{"compound": "MgY3Ag4", "space_group": "P4/mmm, #123", "system": "neutral vacancy on the Mg sublattice (V_Mg), 32-atom cell, chemical potentials of the pure elements", "method": "DFT (PBEsol)", "E_form [eV]": 1.93}